Simulation summary

Compound & Symmetry & Functional & K$_0$ [GPa] \\
\hline
Sc$_2$NbN$_3$ (scandium niobium nitride) & P$\bar{3}$m1 & r2SCAN meta-GGA & 251 \\
Sr$_2$YCu$_3$O$_7$ (strontium yttrium copper oxide) & Pmmm & r2SCAN+rVV10 & 145 \\
RbK3Os2O6 & P-3 & r2SCAN meta-GGA & 27 \\
Li$_3$Fe$_2$F$_7$ (lithium iron fluoride) & C2/c & r2SCAN+U & 63 \\